HSE06 on r2SCAN geometries gives InGaZnO4 (space group R3m) doped with 3.1×10²¹ cm⁻³ Hf on 25% of the Zn sites (crystal with separate Ga and Zn layers, neutral dopants in a periodic supercell, undoped r2SCAN lattice parameters, without SOC) (remark: this method missed its lab check) an optical effective mass along the c axis (undoped host, rigid bands, same electron concentration) of 1.05 m0 and a basal-plane (⊥ c) electron conductivity mass of the pristine host under equivalent rigid-band n-type doping of 0.673 m0. HSE06 on r2SCAN geometries gives Zn-site-doped ZnO (P63mc, [Zr]/([Zr]+[Zn]) = 6.25%, N_Zr = 2.6×10²¹ cm⁻³) (non-SOC calculation, ordered array of neutral impurities, host at its undoped r2SCAN lattice constants) (remark: this method missed its lab check) an optical effective mass along the c axis (undoped host, rigid bands, same electron concentration) of 0.639 m0 and a basal-plane (⊥ c) electron conductivity mass of the pristine host under equivalent rigid-band n-type doping of 0.683 m0. HSE06 on r2SCAN geometries gives 4H-SiC (P63mc) with As on 2.78% of the C sites (1.3×10²¹ cm⁻³) (periodic array of neutral dopants, site beside 4 Si (hexagonal), at the undoped r2SCAN lattice, site symmetry 3m, no spin-orbit coupling) (remark: this method missed its lab check; another form is close in energy, and other methods may prefer it) an optical effective mass along the c axis (undoped host, rigid bands, same electron concentration) of 0.695 m0 and a basal-plane (⊥ c) electron conductivity mass of the pristine host under equivalent rigid-band n-type doping of 0.365 m0. HSE06 on r2SCAN geometries predicts that InGaZnO4 (space group R3m) doped with 3.1×10²¹ cm⁻³ Ta on 25% of the Zn sites (non-SOC calculation, crystal with distinct Ga and Zn layers, ordered array of charge-neutral dopants, local symmetry Cs, undoped lattice constants from r2SCAN) (remark: this method missed its lab check; another form is close in energy, and other methods may prefer it) has an optical effective mass along the c axis (undoped host, rigid bands, same electron concentration) of 1.05 m0 and a basal-plane (⊥ c) electron conductivity mass of the pristine host under equivalent rigid-band n-type doping of 0.673 m0. HSE06 on r2SCAN geometries predicts that InGaZnO4 (space group R3m) doped with 1.4×10²¹ cm⁻³ Ta on 11.1% of the Ga sites (crystal with separate Ga and Zn layers, neutral dopants in a periodic supercell, undoped r2SCAN lattice parameters, without SOC) (remark: this method missed its lab check) has an optical effective mass along the c axis (undoped host, rigid bands, same electron concentration) of 1.05 m0 and a basal-plane (⊥ c) electron conductivity mass of the pristine host under equivalent rigid-band n-type doping of 0.514 m0. LAK on r2SCAN+rVV10 geometries gives arsenic-doped 2H-WS2 (P63/mmc) at a doping level of 7.7×10²⁰ atoms/cm³ (2.08% S-site substitution) (layered bulk crystal, periodic neutral dopants, pristine r2SCAN+rVV10 cell, no SOC) (remark: the same calculation in HSE06 missed its lab check) a rigid-band optical effective mass of the undoped host along the c axis at the same hole density of 0.933 m0 and a rigid-band in-plane (⊥ c) optical effective mass of the undoped host at the same hole density of 0.716 m0. r2SCAN gives InGaZnO4 (R3m) with W on 11.1% of the Zn sites (1.4×10²¹ cm⁻³) (crystal with Ga and Zn in separate layers, periodic array of neutral dopants, at the undoped r2SCAN lattice, site symmetry m, no spin-orbit coupling) (remark: the same calculation in HSE06 missed its lab check) an optical effective mass along the c axis (undoped host, rigid bands, same electron concentration) of 1.01 m0 and a basal-plane (⊥ c) electron conductivity mass of the pristine host under equivalent rigid-band n-type doping of 0.540 m0. r2SCAN on r2SCAN+rVV10 geometries gives bromine-doped 2H-WS2 (P63/mmc) at a doping level of 5.7×10²⁰ atoms/cm³ (1.56% S-site substitution) (layered bulk crystal, periodic neutral dopants, pristine r2SCAN+rVV10 cell, no SOC) (remark: the same calculation in HSE06 missed its lab check) an optical effective mass along the c axis (undoped host, rigid bands, same electron concentration) of 0.566 m0 and a basal-plane (⊥ c) electron conductivity mass of the pristine host under equivalent rigid-band n-type doping of 0.623 m0. LAK on r2SCAN geometries predicts that phosphorus-doped Si3Ge (space group P-4m2) at a dopant concentration of 1.5×10²¹ cm⁻³ (12.5% of the germanium sites) (atomically ordered alloy, neutral dopants on a regular lattice, r2SCAN cell of the dopant-free crystal, SOC off) (remark: the same calculation in HSE06 missed its lab check) has an optical effective mass along the c axis (undoped host, rigid bands, same electron concentration) of 0.508 m0 and a basal-plane (⊥ c) electron conductivity mass of the pristine host under equivalent rigid-band n-type doping of 0.457 m0. LAK on r2SCAN geometries gives Ga-site-doped GaN (P63mc, [Ge]/([Ge]+[Ga]) = 2.78%, N_Ge = 1.2×10²¹ cm⁻³) (non-SOC calculation, ordered array of neutral impurities, host at its undoped r2SCAN lattice constants) (remark: the same calculation in HSE06 missed its lab check) an optical effective mass along the c axis (undoped host, rigid bands, same electron concentration) of 0.427 m0 and a basal-plane (⊥ c) electron conductivity mass of the pristine host under equivalent rigid-band n-type doping of 0.478 m0. HSE06 on r2SCAN geometries predicts that SnO2:As (P42/mnm, 4.17% of the Sn sublattice, [As] = 1.1×10²¹ cm⁻³) (non-SOC calculation, ordered array of neutral impurities, host at its undoped r2SCAN lattice constants) (remark: this method missed its lab check) has an optical effective mass along the c axis (undoped host, rigid bands, same electron concentration) of 0.338 m0 and a basal-plane (⊥ c) electron conductivity mass of the pristine host under equivalent rigid-band n-type doping of 0.416 m0. LAK on r2SCAN geometries gives the R3m phase of InGaZnO4 with lutetium impurities occupying 6.25% of the zinc lattice sites (7.7×10²⁰ per cm³) (crystal with separate Ga and Zn layers, neutral dopants in a periodic supercell, undoped r2SCAN lattice parameters, without SOC) (remark: the same calculation in HSE06 missed its lab check) an optical effective mass along the c axis (undoped host, rigid bands, same electron concentration) of 0.400 m0 and a basal-plane (⊥ c) electron conductivity mass of the pristine host under equivalent rigid-band n-type doping of 0.391 m0.